Simulation summary

r2SCAN+U+rVV10 predicts that Cd2MnI6 (space group P-31m) has an E_exfol of 12.6 meV/Å^2, a layer exfoliation energy (ΔE_exf) of 65 meV per atom and an ionisation energy I of the free-standing layer of 6.49 eV.

r2SCAN+rVV10 gives Ba8Pt3Cu (space group R-3m) an E_exfol of 31.5 meV/Å^2, a layer exfoliation energy (ΔE_exf) of 190 meV per atom, an interlayer binding energy for an energetically more favourable stacking of 31.8 meV/Å^2, a Fermi-level DOS of the isolated layer of 0.89 per eV per atom and a work function of the layer of 2.65 eV.

r2SCAN+rVV10 gives Ti3NbSe8 (space group R-3m) an E_exfol of 20.3 meV/Å^2, a layer exfoliation energy (ΔE_exf) of 73 meV per atom, an interlayer binding energy for an energetically more favourable stacking of 23.0 meV/Å^2, a Fermi-level DOS of the isolated layer of 0.48 per eV per atom and a work function of the layer of 5.33 eV.

r2SCAN+U+rVV10 gives CdMn2I6 (space group C2/m) an E_exfol of 11.0 meV/Å^2, a layer exfoliation energy (ΔE_exf) of 38 meV per atom and an interlayer binding energy for an energetically more favourable stacking of 13.3 meV/Å^2.